Computed values

crystal & functional & remark & maximum possible log10 k∞ at 200 °C, k∞ in s⁻¹ & maximum possible log10 k∞ at 300 °C, k∞ in s⁻¹ & maximum possible log10 k∞ at 400 °C, k∞ in s⁻¹ \\
\hline
gas-phase reaction Cu(OiPr) → Cu + OiPr & a collision-limit estimate on PBE0-D3(BJ) & not checked against measurements & -9.6 & -5.0 & -1.8 \\
gas-phase reaction SiMe4 → SiMe3 + Me & a collision-limit estimate on CCSD(T)//PBE0-D3(BJ) & not checked against measurements & -23.2 & -15.9 & -10.7 \\